{"formula": "F_O defect in melt-quenched amorphous InGaZnO4 (quench rate: 3 K/ps)", "case": "on the site of the oxygen atom that had bonds of 1.82, 1.91 and 2.07 Å to Ga, Zn and In, EF at the bottom of the conduction band, with respect to ½F2 and ½O2", "xc": "HISS", "remark": "a learned potential made the glass; not checked against measurements; one site in one model; the ion has left its site, so it's more like an interstitial near a neutral vacancy; includes a lasting rearrangement of the glass", "E^f (q = -1) [eV]": 0.62}